* C$_{8}$H$_{10}$CuN$_{8}$O$_{6}$ (space group P$\bar{1}$): HSE calculated smallest direct gap 3.29 eV
* LaInBr$_{4}$ (space group R$\bar{3}$m): HSE calculated smallest direct gap 3.63 eV, calculated band gap with SOC 3.52 eV
* Rb$_{2}$SrP$_{4}$O$_{12}$ (space group I$\bar{4}$): HSE calculated smallest direct gap 7.63 eV, calculated band gap with SOC 7.56 eV
* Ba3F8 (space group Cm): r²SCAN calculated smallest direct gap 1.50 eV
* C$_{8}$H$_{11}$N$_{7}$O$_{5}$ (space group P$\bar{1}$): HSE calculated smallest direct gap 3.45 eV, calculated band gap with SOC 3.43 eV
* W$_{2}$MoSe$_{2}$S$_{4}$ (space group P$\bar{6}$m2): HSE calculated smallest direct gap 1.59 eV, calculated band gap with SOC 1.43 eV, calculated smallest direct gap including spin–orbit coupling (SOC) 1.45 eV
* Fr$_{2}$RbCoF$_{6}$ (space group Immm): r2SCAN+U calculated smallest direct gap 2.52 eV, calculated band gap with SOC 2.45 eV
* NaLiU2S5 (space group I4/m): r²SCAN calculated smallest direct gap 0.68 eV, calculated band gap with SOC 0.55 eV
* SrBi2O(BO3)2 (space group P63/m): HSE calculated smallest direct gap 4.07 eV, calculated band gap with SOC 3.38 eV, calculated smallest direct gap including spin–orbit coupling (SOC) 3.40 eV
* Y$_{2}$ZnO$_{4}$ (space group Fd$\bar{3}$m): r²SCAN calculated smallest direct gap 3.19 eV
* BiSbBr$_{6}$ (space group C2): HSE calculated smallest direct gap 2.97 eV, calculated band gap with SOC 2.37 eV, calculated smallest direct gap including spin–orbit coupling (SOC) 2.37 eV
* CuMnCrO$_{4}$ (space group Imma): HSE calculated smallest direct gap 0.65 eV
* LiCdRuF6 (space group P-31c): HSE calculated smallest direct gap 2.78 eV
* LaPrNd$_{2}$O$_{4}$Se$_{3}$ (space group Amm2): HSE (remark: 4f levels left out) calculated smallest direct gap 2.23 eV
* CaRuO$_{4}$ (space group I4$_{1}$/amd): HSE calculated smallest direct gap 2.53 eV
* BiZnVO5 (space group P21/c): HSE calculated smallest direct gap 4.31 eV, calculated band gap with SOC 4.10 eV, calculated smallest direct gap including spin–orbit coupling (SOC) 4.16 eV
* Mn$_{3}$Fe$_{4}$V$_{6}$O$_{24}$ (space group P$\bar{1}$): HSE calculated smallest direct gap 2.29 eV
* Fr$_{2}$SiCl$_{6}$ (space group Fm$\bar{3}$m): HSE calculated smallest direct gap 4.69 eV, calculated band gap with SOC 4.66 eV, calculated smallest direct gap including spin–orbit coupling (SOC) 4.66 eV
* Sr$_{2}$CrWO$_{6}$ (space group I4/mmm): HSE calculated smallest direct gap 0.85 eV
* La2MgRhO6 (space group P21/c): HSE calculated smallest direct gap 1.56 eV
* RuP$_{3}$ (space group P$\bar{1}$): HSE calculated smallest direct gap 2.09 eV, calculated band gap with SOC 1.92 eV
* Sr3CaO4 (space group Pm-3m): HSE calculated smallest direct gap 4.86 eV, calculated band gap with SOC 4.84 eV
* RbK2Ni2F7 (space group I4/mmm): HSE calculated smallest direct gap 6.30 eV
* Rb$_{2}$KNaCl$_{4}$ (space group Imma): HSE calculated smallest direct gap 6.28 eV, calculated band gap with SOC 6.24 eV